First-principles data

| crystal | space group | system | theory | remark | result |
|---|---|---|---|---|---|
| Ag2Au5Mg | C2/m | Zn(Mg) defect, substitution level 1/4 | HSE06 | - | substitution energy 0.99 eV |
| Rh4TiMg3 | R-3m | (10-10) slab, 5.0 Å thick film | r²SCAN | - | γ_surf 2.06 J/m² |
| L12 FeNi3 | Pm-3m | Nb(Fe) defect, substitution level 1/8 | GGA-PBEsol | - | substitution energy -0.51 eV |
| LuLiRb2Cl6 | Fm-3m | O(Cl) defect, substitution level 1/24 | r²SCAN | - | unit-cell parameter a 10.21 angstrom; average distance from the impurity site to the 2 nearest atoms 2.067 angstrom; ΔV_atom/V_atom -1.117 % |
| Ga2Fe3 | - | (10-11) surface slab, t ≈ 8 Å, outermost Fe atoms replaced with Mo | GGA-PBEsol | - | net magnetic moment μ 0.54 Bohr magnetons per atom |
| CdSr2TeO6 | C2/m | (010) slab, 8.6 Å thick film | HSEsol | - | electron affinity χ 4.33 eV |
| IrCsS2 | P6_3/mmc | neutral V(S) defect, 32-site supercell, all Δμ = 0 relative to the elemental phases | LDA | doubtful: it includes the strain energy of another functional's geometry | formation enthalpy 3.89 eV |
| Ta2MnS4Se2 | P3m1 | Zr(Ta) defect (site 1 of 2), substitution level 1/8 | r2SCAN+rVV10 | not the ground state | DOS within ~0.4 eV of EF 0.412 states/eV per atom; spin polarisation near the Fermi level 15.52 %; total magnetization of the cell 15.17 μ_B; maximum atom-resolved spin moment 3.380 μ_B |
| Pd2Pt2La4AsP3 | Imm2 | - | r²SCAN | - | ρ 8.534 g/cm^3; ⟨dNN⟩ 2.687 angstrom; unit-cell parameter a 4.281 angstrom; cell length b 16.23 angstrom; c-axis lattice parameter 7.430 angstrom; mean separation ⟨d⟩ between phosphorus and its 3 closest neighbors 2.453 angstrom |
| hexagonal gallium(III) sulfide | - | Ge(S) defect (site 3 of 3), substitution level 1/18 | r²SCAN | - | substitution energy 2.25 eV |
| WCuBa2O6 | I4/mmm | neutral V(Ba) defect, 30 atoms per supercell | r²SCAN | doubtful: the moment doesn't fit the electron count, so bands are partly filled on this k-mesh | total magnetization of the cell 4.591 μ_B; maximum atom-resolved spin moment 0.907 μ_B |
| Al12AgCu | C2/m | - | PET-OMAD-S (machine-learned potential) | - | enthalpy of formation -0.02 eV atom⁻¹ |
| Al2NiCo7Sc2 | P2_1 | middle one of the dopant pairs | HSE06 | doubtful: it includes the strain energy of another functional's geometry | pair association energy (negative favors association) -0.077 eV |
| Sn4Ir | C2/m | neutral H(i) defect, 30-atom host supercell, Ir-rich regime | vdW-DF2 | doubtful: it includes the strain energy of another functional's geometry | formation enthalpy 1.10 eV |
| GaRhMg4 | I4/mcm | Cd(Ga) defect, substitution level 1/4 | OFR2 | - | DOS within ~0.4 eV of EF 0.399 states/eV per atom |
| Sn2AuLi2 | Fddd | Pt(Au) defect, substitution level 1/6 | r2SCAN+SOC | - | DOS within ~0.4 eV of EF 0.269 states/eV per atom |
| MoTaN | P4/nmm | (101) slab, 11.4 Å thick film | r2SCAN+SOC | doubtful | DOS within ~0.2 eV of EF 0.478 states/eV per atom |
| Al2MnV | F-43m | (110) slab, 12.4 Å thick film | LDA | doubtful | WF 4.56 eV |
| Ga2In2S3Te | Pm | neutral In(i) defect, 32 atoms per supercell | HLE16 | - | computed largest gap near EF 0.420 eV; computed E_LUMO − E_HOMO 0.000 eV |
| GaZnNO | Pca2_1 | As(N) defect, substitution level 1/8 | PET-OMat-S (machine-learned potential) | - | substitution energy 2.18 eV |
| InZnIrBa | R3m | neutral V(Ba) defect, 32-site supercell, all Δμ = 0 relative to the elemental phases | r²SCAN | - | formation enthalpy 2.78 eV |
| InCuAgPd2 | R3m | Bi(Ag) defect, substitution level 1/7 | HISS | - | DOS within ~0.4 eV of EF 0.282 states/eV per atom |
| La2Cl5At | Pm | neutral La vacancy (next to 1 At and 8 Cl), 32-atom cell | r2SCAN+rVV10 | doubtful | total magnetization of the cell 3 μ_B |
| Mg6Bi2N | Fm-3m | - | MACE-MPA-0 (machine-learned potential) | without LO-TO splitting | maximum zone-center phonon frequency (no LO-TO splitting) 309 1/cm |
| Bi4PdRh | P4/mmm | (101) slab, 7.7 Å thick film | r2SCAN+SOC | - | DOS within ~0.2 eV of EF 0.501 states/eV per atom |
| Cu2Sc5 | C2/c | neutral V(Cu) defect, 28 atoms per supercell | HSE06 | - | DOS within ~0.4 eV of EF 0.663 states/eV per atom |
| In5S7 | C2/m | - | r2SCAN+SOC | - | DOS within ~0.4 eV of EF 0.159 states/eV per atom |
| V2PtS6 | C2/m | freestanding sheet, 1 ML | rVV10 | - | WF 5.66 eV |
| Sn2Pb8Se3S3Te4 | Amm2 | - | MACE-MPA-0 (machine-learned potential) | doubtful: the cell and its end members may not have kept one structure | excess enthalpy over a mechanical mixture of I4mm Pb4SnSe3Te2 and I4mm Pb4SnS3Te2 1.279 meV atom⁻¹ |
| La3Pd | - | (100) film, about 7 Å thick | BEEF-vdW | - | WF 3.11 eV |
| NiCo4WSi9 | R3m | neutral V(Co) defect (site 1 of 4), 45 atoms per supercell | optB88-vdW | - | DOS within ~0.4 eV of EF 0.337 states/eV per atom |
| AlCuAgTi | P4mm | (110) slab, 4.0 Å thick film | GGA-PBEsol | - | γ_surf 1.65 J/m² |